DFT results

According to DFT-PBE, the (11-20) facet of NiAs2O6 (P-31m) (7.3 Å film) has a net magnetic moment μ of 0.22 μB/atom.
At the hybrid DFT (HSE06) level, the (010) surface of Zr4CrN5 (Immm) (6.8 Å film) shows a net magnetic moment μ of 0.31 μB/atom.
According to vdW-DF-cx, a two-dimensional crystal of VPtSe2Te2 (Cm) (1 layer) has a net magnetic moment μ of 0.14 μB/atom.
At the r2SCAN+rVV10 level, a two-dimensional crystal of CdFeBr4 (C2/m) (2 layers) shows a net magnetic moment μ of 0.67 μB/atom.
According to WC, the (11-20) facet of Mn2SbBi (P-6m2) (6.3 Å film) has a net magnetic moment μ of 1.81 μB/atom.
At the PW91 level, Ni3Fe (I4/mmm) shows a net magnetic moment μ of 1.15 μB/atom. Measurements on Ni3Fe (Cu3Au type, Pm-3m) find a saturation moment per atom of 1.2 μB (ordered, approximate).
According to revPBE, the (11-20) facet of NaCrSe2 (R-3m) (7.6 Å film) has a net magnetic moment μ of 0.75 μB/atom.
At the PW91 level, the (010) facet of Co2AgCu (Cm) (7.7 Å film) shows a net magnetic moment μ of 0.83 μB/atom.
According to DFT (LDA), the (0001) surface of Co3Si (P63/mmc) (3.9 Å film) has a net magnetic moment μ of 1.03 μB/atom.
At the DFT (r2SCAN) level, Ti4CrMoN6 (C2/m) shows a net magnetic moment μ of 0.18 μB/atom.
According to PBE+D3(BJ), VSn2S3Se3 (Cm) has a net magnetic moment μ of 0.07 μB/atom.
At the DFT (LDA) level, a two-dimensional crystal of vanadium diselenide (P-3m1) (2 layers) (remark: not the ground state) shows a net magnetic moment μ of 0.00 μB/atom.